Simulation summary

La3FeAl2O9 [P4/mmm], (001) biaxial strain, ε = +1.6%
functional: PET-OMat-S (machine-learned potential)
energy relative to the unstrained cell: 4.773 meV/atom
mean in-plane stress, positive in tension: 3.654 GPa

Si3Ge8C [Pm]
functional: DFT-LDA
density of states within about 0.4 eV of the Fermi level: 0.097 states/eV per atom

LaTiO2Te [P4/mmm]
functional: MACE-MPA-0 (machine-learned potential)
volume: 19 Å³/atom

Ta3Co3GeSi2 [P-6]
functional: DFT-LDA
density: 12.05 g/cm³
mean distance to the nearest neighbour: 2.408 Å
lattice constant a: 6.115 Å
lattice constant c: 3.609 Å
mean distance from the Ta site to its 15 nearest neighbours: 2.835 Å